Task: estimate the PBE+U result for BaV$_{2}$Nb$_{2}$O$_{9}$ (Cmc2$_{1}$, No. 36).
Answer: lattice constant a 26.76 Å, lattice constant b 5.776 Å and lattice constant c 5.675 Å

Q: What does HSE06@PBE give for In2GeSiO7 (Cm) (+3.6% biaxial strain in the (001) plane)?
A: The calculated band gap is 3.90 eV.

Q: What does SevenNet-l3i5 (machine-learned potential) give for KBiTi$_{2}$O$_{6}$ (Pmm2, No. 25) (remark: doubtful: it relaxed to a cell whose proportions differ from the given one's by over 8%)?
A: The volume is 13.9 Å³/atom.

Task: estimate the PBEsol result for Mg6P3As (R-3m).
Answer: hole mass (harmonic mean over directions) 0.495 m_e

Q: What does PBE give for TaVMoSi$_{6}$ (P2, No. 3) (+2.4% biaxial strain in the (001) plane, other dimensions held)?
A: The mean distance to the nearest neighbour is 2.578 Å, the shortest distance from Si to its first shell of neighbours is 2.556 Å and the longest distance from Si to its first shell of neighbours is 3.338 Å.

Task: estimate the PBEsol result for ordered Hf$_{0.25}$Zr$_{0.75}$C (P4/mmm, No. 123) (+1% biaxial strain in the (001) plane, other dimensions held).
Answer: mean distance to the nearest neighbour 2.320 Å, shortest distance from C to its first shell of neighbours 2.309 Å and longest distance from C to its first shell of neighbours 2.351 Å

Q: What does rev-vdW-DF2 give for ordered CuS$_{0.5}$Se$_{0.5}$ (P4mm, No. 99)?
A: The density of states within about 0.2 eV of the Fermi level is 0.742 states/eV per atom, the mean Fermi velocity is 4.003 10⁵ m/s, the shear modulus (Hill average) is 13.16 GPa, the Young's modulus (Hill average) is 35.33 GPa, the elastic constant C11 is 78.97 GPa and the elastic constant C12 is 27.01 GPa.

Q: What does r2SCAN give for ordered W$_{0.5}$Mo$_{0.5}$ (Cmmm, No. 65)?
A: The volume is 15.8 Å³/atom.

Task: estimate the PBE result for a two-dimensional (2D) nanosheet of ZrSnSe$_{4}$.
Answer: work function 5.88 eV

Q: What does r2SCAN give for CSi$_{3}$ (R3m, No. 160) (+2.4% biaxial strain in the (0001) plane, other dimensions held)?
A: The density of states within about 0.2 eV of the Fermi level is 0.141 states/eV per atom.

Task: estimate the r2SCAN result for ordered Si$_{0.5}$Ge$_{0.5}$ (R3m, No. 160) (+1% biaxial strain in the (0001) plane, other dimensions held).
Answer: energy relative to the unstrained cell 2.854 meV/atom and mean in-plane stress, positive in tension 2.095 GPa

Task: estimate the PBEsol result for ordered Ga$_{0.75}$Al$_{0.25}$As (Pmm2, No. 25) (+2% biaxial strain in the (100) plane, other dimensions held).
Answer: lowest optical phonon at the zone centre (negative if imaginary) 73.51 cm⁻¹

Q: What does PBE give for Zn$_{4}$Sn$_{2}$SiGeN$_{8}$ (P1, No. 1) (-3% biaxial strain in the (001) plane, other dimensions held)?
A: The hole mass (harmonic mean over directions) is 0.490 m_e, the energy relative to the unstrained cell is 27.96 meV/atom and the mean in-plane stress, positive in tension is -12.49 GPa.

Task: estimate the revPBE result for BaSrMg4Sb4 (P-3m1).
Answer: calculated band gap 0.95 eV

Q: What does PBEsol give for Pt7Si4 (Imm2) (at 2 GPa)?
A: The volume is 14.4 Å³/atom.

Task: estimate the CHGNet 0.3.0 (machine-learned potential) result for GaBAs$_{2}$ (R3m, No. 160) (-1% biaxial strain in the (10-10) plane).
Answer: lowest optical phonon at the zone centre (negative if imaginary) 53.18 cm⁻¹